DFT results

Q: What does r²SCAN give for a Zn atom (bonded to 4 O; 3.62 Å from the defect) at interstitial H (charge +1; as a hydroxyl; nearest metals Zn at 2.5 Å, Zn at 2.6 Å, In at 2.6 Å, In at 2.6 Å and In at 2.8 Å) in amorphous In-Ga-Zn oxide (In:Ga:Zn = 5:1:6) (remark: such values missed their lab check; a learned potential made the glass)?
A: The electric quadrupole interaction constant C_Q(⁶⁷Zn) is 19.4 MHz and the quadrupole asymmetry parameter η is 0.45.

Task: estimate the LAK on r2SCAN geometries result for a Zn atom (bonded to 4 O; 2.34 Å from the defect) at interstitial H (charge +1; as a hydroxyl; nearest metals Zn at 2.3 Å, In at 2.5 Å, Zn at 2.6 Å, Ga at 2.6 Å and Zn at 2.8 Å) in InGaZnO4 in the amorphous phase (remark: such values missed their lab check; a learned potential made the glass).
Answer: electric quadrupole interaction constant C_Q(⁶⁷Zn) 31.0 MHz

Task: estimate the LAK on r2SCAN geometries result for a Zn atom (bonded to 4 O; 2.42 Å from the defect) at interstitial H (charge +1; as a hydroxyl; nearest metals Zn at 2.3 Å, Zn at 2.4 Å, Zn at 2.5 Å, Zn at 2.6 Å and In at 2.7 Å) in a-In–Ga–Zn–O with cation ratio In:Ga:Zn = 1:1:4 (remark: such values missed their lab check; a learned potential made the glass).
Answer: electric quadrupole interaction constant C_Q(⁶⁷Zn) 11.9 MHz

Q: What does HSE06 on r2SCAN geometries give for a Zn atom (bonded to 4 O; 2.57 Å from the defect) at interstitial H (charge +1; as a hydroxyl; nearest metals Zn at 2.5 Å, Zn at 2.6 Å, Zn at 2.6 Å, Zn at 2.9 Å and Zn at 3.0 Å) in a-In–Ga–Zn–O with cation ratio In:Ga:Zn = 1:1:2 (remark: such values missed their lab check; a learned potential made the glass; includes a lasting rearrangement of the glass)?
A: The electric quadrupole interaction constant C_Q(⁶⁷Zn) is 24.7 MHz.

Task: estimate the HSE06 on r2SCAN geometries result for a Zn atom (bonded to 4 O at 1.92 to 2.02 Å) in amorphous In-Ga-Zn oxide (In:Ga:Zn = 4:2:3) (defect-free, quenched sample 1) (remark: such values missed their lab check; a learned potential made the glass; the sign means little, as η is near 1).
Answer: electric quadrupole interaction constant C_Q(⁶⁷Zn) 6.0 MHz

Q: What does HSE06 on r2SCAN geometries give for a Zn atom (bonded to 4 O; 2.45 Å from the defect) at an O vacancy holding two H (charge +2; as one H on metal and a hydroxyl; the missing O was bonded to 3 In and 1 Zn; nearest metals Zn at 2.1 Å, In at 2.1 Å, In at 2.2 Å, In at 2.7 Å and Zn at 2.8 Å) in a-InZnO (In:Zn = 1:3) (remark: such values missed their lab check; a learned potential made the glass)?
A: The electric quadrupole interaction constant C_Q(⁶⁷Zn) is 25.7 MHz.

Task: estimate the r²SCAN result for a Zn atom (bonded to 4 O; 3.83 Å from the defect) at an O vacancy holding one H (charge +1; as H on metal; the missing O was bonded to 1 Ga and 3 Zn; nearest metals Zn at 1.7 Å, Zn at 1.9 Å, Zn at 2.2 Å, Ga at 2.9 Å and Zn at 2.9 Å) in a-In–Ga–Zn–O with cation ratio In:Ga:Zn = 1:3:6 (remark: such values missed their lab check; a learned potential made the glass).
Answer: electric quadrupole interaction constant C_Q(⁶⁷Zn) 35.8 MHz and quadrupole asymmetry parameter η 0.89

Q: What does HSE06 on r2SCAN geometries give for a Zn atom (neighbours O at 1.91, 1.93 and 1.99 Å; H at 1.66 Å; nearest metal Zn at 2.74 Å; 1.66 Å from the defect) at an O vacancy holding one H (charge -1; as H on metal; the missing O was bonded to 2 In and 2 Zn; nearest metals Zn at 1.5 Å, Zn at 2.1 Å, In at 2.5 Å, In at 2.5 Å and In at 2.9 Å) in a-In–Ga–Zn–O with cation ratio In:Ga:Zn = 2:1:1 (remark: such values missed their lab check; a learned potential made the glass; it may ionize in a larger cell; metals trap two of the electrons, and in HSE06 such forms are almost never as stable as charge +1; includes a lasting rearrangement of the glass; the sign means little, as η is near 1)?
A: The electric quadrupole interaction constant C_Q(⁶⁷Zn) is 6.7 MHz and the quadrupole asymmetry parameter η is 0.91.

Q: What does r²SCAN give for a Zn atom (bonded to 4 O; to 5 O without the defect; 2.29 Å from the defect) at an O vacancy (charge +2; the missing O was bonded to 1 In, 1 Ga and 2 Zn; nearest metals Zn at 2.0 Å, Zn at 2.3 Å, In at 2.6 Å, Ga at 2.9 Å and Ga at 3.2 Å) in a-In–Ga–Zn–O with cation ratio In:Ga:Zn = 5:1:3 (remark: such values missed their lab check; a learned potential made the glass; includes a lasting rearrangement of the glass)?
A: The electric quadrupole interaction constant C_Q(⁶⁷Zn) is 24.8 MHz and the quadrupole asymmetry parameter η is 0.55.

Task: estimate the r²SCAN result for a Zn atom (bonded to 4 O; 3.20 Å from the defect) at interstitial H (charge -1; as a hydroxyl; nearest metals Ga at 2.5 Å, In at 2.8 Å, Zn at 2.8 Å, Zn at 3.2 Å and Ga at 3.3 Å) in a-In–Ga–Zn–O with cation ratio In:Ga:Zn = 3:1:2 (remark: such values missed their lab check; a learned potential made the glass; it may ionize in a larger cell; metals trap two of the electrons, and in HSE06 such forms are almost never as stable as charge +1).
Answer: electric quadrupole interaction constant C_Q(⁶⁷Zn) 11.4 MHz and quadrupole asymmetry parameter η 0.47

Q: What does r²SCAN give for a Zn atom (with a share of the trapped electrons; neighbours O at 1.99, 2.00 and 2.12 Å; nearest metal Zn at 2.46 Å; 1.77 Å from the defect) at an O vacancy holding one H (charge -1; as H on metal; the missing O was bonded to 4 Zn; nearest metals Zn at 1.4 Å, Zn at 1.6 Å, Zn at 1.8 Å, Zn at 2.2 Å and Zn at 3.6 Å) in amorphous Ga-Zn oxide (Ga:Zn = 1:5) (remark: such values missed their lab check; a learned potential made the glass; metals trap two of the electrons, and in HSE06 such forms are almost never as stable as charge +1)?
A: The electric quadrupole interaction constant C_Q(⁶⁷Zn) is 17.9 MHz and the quadrupole asymmetry parameter η is 0.42.